Simulation summary

Q: What does RPBE on rescaled r²SCAN geometries give for the substitutional-interstitial Ta-N pair (Ta on the Ru site) in Ru (P6_3/mmc, hexagonal) (supercell with 96 lattice sites) (remark: not checked against measurements; only an order of magnitude, with no vibrational entropy)?
A: The log10 of the equilibrium association constant K = [XY]/([X][Y]) in dilute solution at 100 °C (pair and free-solute concentrations per host atom) is 8.0 and the log10 of the equilibrium association constant K = [XY]/([X][Y]) in dilute solution at 400 °C (pair and free-solute concentrations per host atom) is 4.8.